Calculated properties

ferroelectric orthorhombic hafnium(IV) oxide, N_O–Si_Hf, most stable configuration of each charge state | HSE (remark: not checked against measurements) | change in charged-state formation energy at EF = VBM, q = +3, hydrostatic ΔV/V = -1.5% -45 meV | change in charged-state formation energy at EF = VBM, q = +3, hydrostatic ΔV/V = +1.5% 14 meV | formation energy at -2% (001) biaxial strain relative to the unstrained crystal, charge state +3, Fermi level at the valence band maximum 95 meV | formation energy at +2% (001) biaxial strain relative to the unstrained crystal, charge state +3, Fermi level at the valence band maximum -187 meV | formation energy relative to the unstrained crystal at -1% strain under [100] uniaxial stress, charge +3, Fermi energy at the valence band edge 21 meV | formation energy relative to the unstrained crystal at +1% strain under [100] uniaxial stress, charge +3, Fermi energy at the valence band edge -28 meV
hcp cobalt metal [P6₃/mmc, no. 194], Ta_Co center | RPBE (remark: this method missed its lab check) | formation energy relative to the unstrained crystal at -1.5% hydrostatic volume strain 112 meV | formation energy relative to the unstrained crystal at +1.5% hydrostatic volume strain -107 meV | strain-induced change in formation energy, (001) biaxial strain of -2% 225 meV | strain-induced change in formation energy, (001) biaxial strain of +2% -204 meV | change in defect formation energy at -1% strain under uniaxial stress along [100] 31 meV | change in defect formation energy at +1% strain under uniaxial stress along [100] -29 meV
4H-carborundum [P6₃mc, no. 186], Vac_C–Vac_C, most stable configuration of each charge state | HSE (remark: not checked against measurements) | ΔE^f (q = 0, hydrostatic, ΔV/V0 = -1.5%) -63 meV | ΔE^f (q = 0, hydrostatic, ΔV/V0 = +1.5%) 41 meV | ΔE_form (-2% biaxial strain, (001) plane, q = 0) -365 meV | ΔE_form (+2% biaxial strain, (001) plane, q = 0) 89 meV | ΔE_form (-1% strain, uniaxial stress ∥ [100], q = 0, most stable orientation) -211 meV | ΔE_form (+1% strain, uniaxial stress ∥ [100], q = 0, most stable orientation) -102 meV
hexagonal lanthanum sesquioxide, Si_La–Hᵢ, most stable configuration of each charge state | HSE (remark: not checked against measurements) | change in charged-state formation energy at EF = VBM, q = -2, hydrostatic ΔV/V = -1.5% 79 meV | change in charged-state formation energy at EF = VBM, q = -2, hydrostatic ΔV/V = +1.5% -107 meV | formation energy at -2% (001) biaxial strain relative to the unstrained crystal, charge state -2, Fermi level at the valence band maximum 23 meV | formation energy at +2% (001) biaxial strain relative to the unstrained crystal, charge state -2, Fermi level at the valence band maximum -408 meV | strain-induced shift in formation energy for the lowest-energy defect orientation, uniaxial stress along [100], -1% strain, q = -2, EF = E_VBM -74 meV | strain-induced shift in formation energy for the lowest-energy defect orientation, uniaxial stress along [100], +1% strain, q = -2, EF = E_VBM -76 meV
beta-Ga2O3 [C2/m], Fe on Ga's site, in its lowest form at each charge | HSE (remark: the supercell may bias an open shell's anisotropy; not checked against measurements) | change in charged-state formation energy at EF = VBM, q = -1, hydrostatic ΔV/V = -1.5% 88 meV | change in charged-state formation energy at EF = VBM, q = -1, hydrostatic ΔV/V = +1.5% -89 meV | formation energy at -2% (001) biaxial strain relative to the unstrained crystal, charge state -1, Fermi level at the valence band maximum 172 meV | formation energy at +2% (001) biaxial strain relative to the unstrained crystal, charge state -1, Fermi level at the valence band maximum -304 meV | formation energy relative to the unstrained crystal at -1% strain under [100] uniaxial stress, charge -1, Fermi energy at the valence band edge 14 meV | formation energy relative to the unstrained crystal at +1% strain under [100] uniaxial stress, charge -1, Fermi energy at the valence band edge -17 meV
zinc-blende cadmium(II) telluride [F-43m, no. 216], Hᵢ center, most stable configuration of each charge state | HSE (remark: not checked against measurements) | change in charged-state formation energy at EF = VBM, q = -1, hydrostatic ΔV/V = -1.5% -2 meV | change in charged-state formation energy at EF = VBM, q = -1, hydrostatic ΔV/V = +1.5% -4 meV | change in defect formation energy at -2% biaxial strain in the (001) plane, most favorable orientation, charge state -1, Fermi level at the VBM -67 meV | change in defect formation energy at +2% biaxial strain in the (001) plane, most favorable orientation, charge state -1, Fermi level at the VBM -98 meV | strain-induced shift in formation energy for the lowest-energy defect orientation, uniaxial stress along [110], -1% strain, q = -1, EF = E_VBM -58 meV | strain-induced shift in formation energy for the lowest-energy defect orientation, uniaxial stress along [110], +1% strain, q = -1, EF = E_VBM -35 meV
Cu2O [Pn-3m], Zn on Cu's site, in its lowest form at each charge | HSE (remark: a charge isn't stable at this strain; not checked against measurements) | change in charged-state formation energy at EF = VBM, q = -1, hydrostatic ΔV/V = -1.5% 44 meV | change in charged-state formation energy at EF = VBM, q = -1, hydrostatic ΔV/V = +1.5% -57 meV | change in defect formation energy at -2% biaxial strain in the (001) plane, most favorable orientation, charge state -1, Fermi level at the VBM -76 meV | change in defect formation energy at +2% biaxial strain in the (001) plane, most favorable orientation, charge state -1, Fermi level at the VBM -170 meV | strain-induced shift in formation energy for the lowest-energy defect orientation, uniaxial stress along [110], -1% strain, q = -1, EF = E_VBM -28 meV | strain-induced shift in formation energy for the lowest-energy defect orientation, uniaxial stress along [110], +1% strain, q = -1, EF = E_VBM -38 meV
wurtzite gallium mononitride, Sb_Ga center, most stable configuration of each charge state | HSE (remark: not checked against measurements) | ΔE^f (q = 0, hydrostatic, ΔV/V0 = -1.5%) 213 meV | ΔE^f (q = 0, hydrostatic, ΔV/V0 = +1.5%) -209 meV | ΔE_form (-2% biaxial strain, (001) plane, q = 0) 244 meV | ΔE_form (+2% biaxial strain, (001) plane, q = 0) -267 meV | ΔEf (q = 0) at -1% strain under uniaxial stress along [100] 41 meV | ΔEf (q = 0) at +1% strain under uniaxial stress along [100] -46 meV
α-quartz silicon(IV) oxide, Re_Si center, most stable configuration of each charge state | HSE (remark: the supercell may bias an open shell's anisotropy; not checked against measurements) | change in charged-state formation energy at EF = VBM, q = +2, hydrostatic ΔV/V = -1.5% 4 meV | change in charged-state formation energy at EF = VBM, q = +2, hydrostatic ΔV/V = +1.5% 4 meV | formation energy at -2% (001) biaxial strain relative to the unstrained crystal, charge state +2, Fermi level at the valence band maximum -59 meV | formation energy at +2% (001) biaxial strain relative to the unstrained crystal, charge state +2, Fermi level at the valence band maximum 97 meV | strain-induced shift in formation energy for the lowest-energy defect orientation, uniaxial stress along [100], -1% strain, q = +2, EF = E_VBM -17 meV | strain-induced shift in formation energy for the lowest-energy defect orientation, uniaxial stress along [100], +1% strain, q = +2, EF = E_VBM 39 meV
hafnon (hafnium(IV) silicate), B_Si–Hᵢ, most stable configuration of each charge state | HSE (remark: the supercell may bias an open shell's anisotropy; not checked against measurements) | change in charged-state formation energy at EF = VBM, q = +1, hydrostatic ΔV/V = -1.5% -77 meV | change in charged-state formation energy at EF = VBM, q = +1, hydrostatic ΔV/V = +1.5% 69 meV | formation energy at -2% (001) biaxial strain relative to the unstrained crystal, charge state +1, Fermi level at the valence band maximum -47 meV | formation energy at +2% (001) biaxial strain relative to the unstrained crystal, charge state +1, Fermi level at the valence band maximum -8 meV | strain-induced shift in formation energy for the lowest-energy defect orientation, uniaxial stress along [100], -1% strain, q = +1, EF = E_VBM -71 meV | strain-induced shift in formation energy for the lowest-energy defect orientation, uniaxial stress along [100], +1% strain, q = +1, EF = E_VBM -65 meV
c-diindium trioxide, Hg_In center, most stable configuration of each charge state | HSE (remark: not checked against measurements) | change in charged-state formation energy at EF = VBM, q = -1, hydrostatic ΔV/V = -1.5% 112 meV | change in charged-state formation energy at EF = VBM, q = -1, hydrostatic ΔV/V = +1.5% -111 meV | change in defect formation energy at -2% biaxial strain in the (001) plane, most favorable orientation, charge state -1, Fermi level at the VBM 84 meV | change in defect formation energy at +2% biaxial strain in the (001) plane, most favorable orientation, charge state -1, Fermi level at the VBM -204 meV | strain-induced shift in formation energy for the lowest-energy defect orientation, uniaxial stress along [110], -1% strain, q = -1, EF = E_VBM 6 meV | strain-induced shift in formation energy for the lowest-energy defect orientation, uniaxial stress along [110], +1% strain, q = -1, EF = E_VBM -38 meV
B3 aluminium arsenide, O_As–Hᵢ, most stable configuration of each charge state | HSE (remark: not checked against measurements) | change in charged-state formation energy at EF = VBM, q = +2, hydrostatic ΔV/V = -1.5% 24 meV | change in charged-state formation energy at EF = VBM, q = +2, hydrostatic ΔV/V = +1.5% -31 meV | change in defect formation energy at -2% biaxial strain in the (001) plane, most favorable orientation, charge state +2, Fermi level at the VBM 10 meV | change in defect formation energy at +2% biaxial strain in the (001) plane, most favorable orientation, charge state +2, Fermi level at the VBM 118 meV | strain-induced shift in formation energy for the lowest-energy defect orientation, uniaxial stress along [110], -1% strain, q = +2, EF = E_VBM 51 meV | strain-induced shift in formation energy for the lowest-energy defect orientation, uniaxial stress along [110], +1% strain, q = +2, EF = E_VBM 29 meV
diamond (carbon), Cᵢ–Cᵢ, most stable configuration of each charge state | HSE | change in charged-state formation energy at EF = VBM, q = -1, hydrostatic ΔV/V = -1.5% 922 meV | change in charged-state formation energy at EF = VBM, q = -1, hydrostatic ΔV/V = +1.5% -899 meV | change in defect formation energy at -2% biaxial strain in the (001) plane, most favorable orientation, charge state -1, Fermi level at the VBM 1398 meV | change in defect formation energy at +2% biaxial strain in the (001) plane, most favorable orientation, charge state -1, Fermi level at the VBM -2818 meV | strain-induced shift in formation energy for the lowest-energy defect orientation, uniaxial stress along [110], -1% strain, q = -1, EF = E_VBM 184 meV | strain-induced shift in formation energy for the lowest-energy defect orientation, uniaxial stress along [110], +1% strain, q = -1, EF = E_VBM -843 meV
alpha-titanium, Nb_Ti center | GGA-PBEsol (remark: this method missed its lab check) | formation energy relative to the unstrained crystal at -1.5% hydrostatic volume strain 16 meV | formation energy relative to the unstrained crystal at +1.5% hydrostatic volume strain -14 meV | strain-induced change in formation energy, (001) biaxial strain of -2% -19 meV | strain-induced change in formation energy, (001) biaxial strain of +2% 10 meV | change in defect formation energy at -1% strain under uniaxial stress along [100] -10 meV | change in defect formation energy at +1% strain under uniaxial stress along [100] -7 meV
wurtzite AlN [P63mc], Si on Al's site, in its lowest form at each charge | HSE (remark: not checked against measurements) | change in charged-state formation energy at EF = VBM, q = +1, hydrostatic ΔV/V = -1.5% -67 meV | change in charged-state formation energy at EF = VBM, q = +1, hydrostatic ΔV/V = +1.5% 66 meV | formation energy at -2% (001) biaxial strain relative to the unstrained crystal, charge state +1, Fermi level at the valence band maximum -325 meV | formation energy at +2% (001) biaxial strain relative to the unstrained crystal, charge state +1, Fermi level at the valence band maximum 332 meV | strain-induced shift in formation energy for the lowest-energy defect orientation, uniaxial stress along [100], -1% strain, q = +1, EF = E_VBM -62 meV | strain-induced shift in formation energy for the lowest-energy defect orientation, uniaxial stress along [100], +1% strain, q = +1, EF = E_VBM 62 meV
hcp elemental ruthenium [P6₃/mmc, no. 194], Ni_Ru center | GGA-PBEsol (remark: this method missed its lab check) | formation energy relative to the unstrained crystal at -1.5% hydrostatic volume strain -81 meV | formation energy relative to the unstrained crystal at +1.5% hydrostatic volume strain 73 meV | strain-induced change in formation energy, (001) biaxial strain of -2% -182 meV | strain-induced change in formation energy, (001) biaxial strain of +2% 118 meV | change in defect formation energy at -1% strain under uniaxial stress along [100] -32 meV | change in defect formation energy at +1% strain under uniaxial stress along [100] 24 meV
monoclinic zirconium(IV) oxide, Tc_Zr center, most stable configuration of each charge state | HSE (remark: the supercell may bias an open shell's anisotropy; not checked against measurements) | ΔE^f (q = 0, hydrostatic, ΔV/V0 = -1.5%) -32 meV | ΔE^f (q = 0, hydrostatic, ΔV/V0 = +1.5%) 38 meV | ΔE_form (-2% biaxial strain, (001) plane, q = 0) -186 meV | ΔE_form (+2% biaxial strain, (001) plane, q = 0) 161 meV | ΔEf (q = 0) at -1% strain under uniaxial stress along [100] -4 meV | ΔEf (q = 0) at +1% strain under uniaxial stress along [100] 7 meV
ZB gallium monoarsenide, Ge_As center, most stable configuration of each charge state | HSE | change in charged-state formation energy at EF = VBM, q = -1, hydrostatic ΔV/V = -1.5% 12 meV | change in charged-state formation energy at EF = VBM, q = -1, hydrostatic ΔV/V = +1.5% -13 meV | formation energy at -2% (001) biaxial strain relative to the unstrained crystal, charge state -1, Fermi level at the valence band maximum -64 meV | formation energy at +2% (001) biaxial strain relative to the unstrained crystal, charge state -1, Fermi level at the valence band maximum -160 meV | formation energy relative to the unstrained crystal at -1% strain under [110] uniaxial stress, charge -1, Fermi energy at the valence band edge -55 meV | formation energy relative to the unstrained crystal at +1% strain under [110] uniaxial stress, charge -1, Fermi energy at the valence band edge -39 meV
fcc copper, Nb_Cu center | GGA-PBEsol (remark: this method missed its lab check) | formation energy relative to the unstrained crystal at -1.5% hydrostatic volume strain 126 meV | formation energy relative to the unstrained crystal at +1.5% hydrostatic volume strain -118 meV | strain-induced change in formation energy, (111) biaxial strain of -2% 205 meV | strain-induced change in formation energy, (111) biaxial strain of +2% -207 meV | change in defect formation energy at -1% strain under uniaxial stress along [100] 10 meV | change in defect formation energy at +1% strain under uniaxial stress along [100] -18 meV
L12 Al3Sc [Pm-3m], Ag on Sc's site | GGA-PBEsol (remark: not checked against measurements) | formation energy relative to the unstrained crystal at -1.5% hydrostatic volume strain 8 meV | formation energy relative to the unstrained crystal at +1.5% hydrostatic volume strain -9 meV | strain-induced change in formation energy, (001) biaxial strain of -2% -9 meV | strain-induced change in formation energy, (001) biaxial strain of +2% -42 meV | change in defect formation energy at -1% strain under uniaxial stress along [100] 0 meV | change in defect formation energy at +1% strain under uniaxial stress along [100] -8 meV
alpha-quartz germanium(IV) oxide, Si_Ge center, most stable configuration of each charge state | HSE (remark: not checked against measurements) | ΔE^f (q = 0, hydrostatic, ΔV/V0 = -1.5%) -13 meV | ΔE^f (q = 0, hydrostatic, ΔV/V0 = +1.5%) 12 meV | ΔE_form (-2% biaxial strain, (001) plane, q = 0) -11 meV | ΔE_form (+2% biaxial strain, (001) plane, q = 0) 13 meV | ΔE_form (-1% strain, uniaxial stress ∥ [100], q = 0, most stable orientation) -4 meV | ΔE_form (+1% strain, uniaxial stress ∥ [100], q = 0, most stable orientation) -2 meV
θ-copper dialuminide, Sb_Cu center | GGA-PBEsol (remark: not checked against measurements) | formation energy relative to the unstrained crystal at -1.5% hydrostatic volume strain 217 meV | formation energy relative to the unstrained crystal at +1.5% hydrostatic volume strain -210 meV | strain-induced change in formation energy, (001) biaxial strain of -2% 294 meV | strain-induced change in formation energy, (001) biaxial strain of +2% -181 meV | change in defect formation energy at -1% strain under uniaxial stress along [100] 42 meV | change in defect formation energy at +1% strain under uniaxial stress along [100] -26 meV
sinoite (disilicon dinitride oxide), Mn_Si center, most stable configuration of each charge state | HSE (remark: the supercell may bias an open shell's anisotropy; not checked against measurements) | change in charged-state formation energy at EF = VBM, q = -2, hydrostatic ΔV/V = -1.5% 214 meV | change in charged-state formation energy at EF = VBM, q = -2, hydrostatic ΔV/V = +1.5% -222 meV | formation energy at -2% (001) biaxial strain relative to the unstrained crystal, charge state -2, Fermi level at the valence band maximum 498 meV | formation energy at +2% (001) biaxial strain relative to the unstrained crystal, charge state -2, Fermi level at the valence band maximum -574 meV | formation energy relative to the unstrained crystal at -1% strain under [100] uniaxial stress, charge -2, Fermi energy at the valence band edge 138 meV | formation energy relative to the unstrained crystal at +1% strain under [100] uniaxial stress, charge -2, Fermi energy at the valence band edge -156 meV
CaF2-type nickel disilicide, C_Si center | GGA-PBEsol (remark: not checked against measurements) | formation energy relative to the unstrained crystal at -1.5% hydrostatic volume strain -121 meV | formation energy relative to the unstrained crystal at +1.5% hydrostatic volume strain 116 meV | strain-induced change in formation energy, (001) biaxial strain of -2% -97 meV | strain-induced change in formation energy, (001) biaxial strain of +2% 93 meV | change in defect formation energy at -1% strain under uniaxial stress along [100] -12 meV | change in defect formation energy at +1% strain under uniaxial stress along [100] 14 meV